Calculations on MgHfPd2 (space group Fm-3m) with HSE06 hybrid DFT yield a lowest zone-center optical phonon frequency (negative if imaginary) of 96.44 cm⁻¹.

With SevenNet-l3i5 (machine-learned potential), we obtain for the gold oxide Au3O2 (space group R-3m) a volume of 17.7 Å³ per atom.

Calculations on the copper scandium selenide CuScSe2 (space group P3m1) with HSE06 hybrid DFT yield a lowest zone-center optical phonon frequency (negative if imaginary) of 78.10 cm⁻¹.

Calculations on K3 O9 Sb1 Ta2 (space group P-3m1) with r2SCAN meta-GGA (remark: without LO-TO splitting) yield a maximum zone-center phonon frequency (no LO-TO splitting) of 905 cm⁻¹.